Simulation summary

With DFT-PBEsol, we obtain for InRhTiMg (F-43m) (with the lattice vectors of MgTiRhAl) (remark: without LO-TO splitting) a highest phonon wavenumber at q = 0 (without LO–TO splitting) of 353 1/cm.

Calculations on IrTi2 (I4/mmm) with HISS+SOC (remark: without LO-TO splitting) yield a highest phonon wavenumber at q = 0 (without LO–TO splitting) of 410 1/cm.

With rVV10, we obtain for AuPS2 (Pm) (+2% biaxial strain in the (100) plane, other dimensions held) (remark: without LO-TO splitting) a highest phonon wavenumber at q = 0 (without LO–TO splitting) of 544 1/cm.

Calculations on GeH3Cl (Cmc21) with rVV10 (remark: without LO-TO splitting) yield a highest phonon wavenumber at q = 0 (without LO–TO splitting) of 2137 1/cm.